Calculated properties

crystal; space group; case; method; result
Al1 Ce1 Ni1; P6̄2m; constrained to the CeNiCd lattice; AM05; computed energy gap 0.00 eV
Bi2 Cl1 Gd1 O4; P4/mmm; -3% (001) biaxial strain; PBE0; "largest on-site spin moment 6.890 Bohr magnetons; energy difference ΔE with respect to the unstrained lattice 25.00 meV atom⁻¹; direction-averaged in-plane stress σ_ip (positive for tension) -8.115 GPa"